{"compound": "LiCeCuP2", "space_group": "P3m1", "method": "r2SCAN+SOC", "SOC-induced valence-band spin splitting [meV]": 11, "valence-band spin-splitting coefficient α [eV Å]": 0.17, "conduction band spin-splitting energy [meV]": 8}
{"compound": "Hf3TaV8", "space_group": "P3m1", "method": "r2SCAN", "μ_Ta [μ_B]": -0.07}
{"compound": "Ba2Np3Se8", "space_group": "C2/m", "method": "r2SCAN+rVV10", "electron effective mass along b [m0]": 22}
{"compound": "Cs4ErY3Se8", "space_group": "R-3m", "method": "r2SCAN+rVV10", "energy separation between the two highest valence bands [eV]": 0.00}
{"compound": "CoRh4ZnGa2", "space_group": "P4/mmm", "method": "r2SCAN", "imaginary part of the dielectric constant due to interband transitions at 0.5 eV": 22, "imaginary part of the dielectric constant due to interband transitions at 0.75 eV": 28, "imaginary part of the dielectric constant due to interband transitions at 1 eV": 31, "imaginary part of the dielectric constant due to interband transitions at 1.25 eV": 28, "imaginary part of the dielectric constant due to interband transitions at 1.5 eV": 27, "imaginary part of the dielectric constant due to interband transitions at 2 eV": 25}
{"compound": "CdGaCl4", "space_group": "P-1", "method": "r2SCAN+rVV10", "formation energy relative to the convex hull [meV per atom]": 52, "crystal binding energy relative to isolated atoms [eV per atom]": 2.89, "mass density [g/cm^3]": 3.35}
{"compound": "gillespite I (BaFeSi4O10)", "method": "r2SCAN+U", "fully spin-polarised energy range at the top of the valence band [eV]": 0.28, "opposite-spin CBM relative to the overall CBM [eV]": 0.27}
{"compound": "FeNi14Pd", "space_group": "Amm2", "method": "r2SCAN", "heat of formation [eV per atom]": 0.0}